Simulation summary

When a C atom (in C8H12HfNO2; bonded to H, 2 C and Hf; one of 5 alike) of the adsorbed product of the step O-Hf(C5H5)(NMe2)2* + HCOOH → O-Hf(C5H5)(NMe2)(O2CH)* + HNMe2 (earlier: HfCp(NMe2)3 binds at O-H and loses NMe2 as HNMe2) on α-cristobalite SiO2(101) with 4.9 single silanols per nm² (coverage 0.61 per nm²) is calculated with PBEsol ΔSCF on r²SCAN+rVV10 geometries (remark: not checked against measurements; the product may have lower forms), the C 1s binding energy shift relative to C bonded to H, 2 C and Hf in gas-phase HfCp(NMe2)3 is 0.34 eV.
When a C atom (bonded to 3 H and S) of intact adsorbed MeSH on bare monoclinic HfO2(-111) (coverage 0.76 per nm²) is calculated with HSE06 ΔSCF on r²SCAN+rVV10 geometries (remark: not checked against measurements; at best metastable, as a reacted form is lower), the core-level C 1s binding-energy shift (relative to C bonded to 3 H and S in gaseous MeSH) is -0.60 eV.